{"formula": "amorphous oxide of Ga and Zn in the atomic ratio 1:2", "case": "Zn atom (bonded to 4 O; 3.77 Å from the defect) at interstitial H (charge +1; as a hydroxyl; nearest metals Zn at 2.3 Å, Zn at 2.4 Å, Ga at 2.5 Å, Zn at 2.8 Å and Zn at 3.0 Å)", "xc": "r2SCAN", "remark": "such values missed their lab check; a learned potential made the glass", "electric quadrupole interaction constant C_Q(⁶⁷Zn) [MHz]": 21.5, "asymmetry parameter of the nuclear quadrupole interaction": 0.31}
{"formula": "amorphous oxide of In and Zn in the atomic ratio 1:5", "case": "Zn atom (bonded to 4 O; 3.85 Å from the defect) at an O vacancy holding one H (charge +1; as H on metal; the missing O was bonded to 2 In and 2 Zn; nearest metals Zn at 2.0 Å, Zn at 2.0 Å, In at 2.2 Å, In at 2.9 Å and Zn at 3.2 Å)", "xc": "r2SCAN", "remark": "such values missed their lab check; a learned potential made the glass", "electric quadrupole interaction constant C_Q(⁶⁷Zn) [MHz]": 15.5, "asymmetry parameter of the nuclear quadrupole interaction": 0.75}